r2SCAN+rVV10 gives a (102)-oriented CdZn3Sn4N8 surface in P-4 a specific surface energy of 1.89 J/m².
r2SCAN gives a (001)-oriented Pb15ZnS32 surface in C2 a specific surface energy of 0.37 J/m².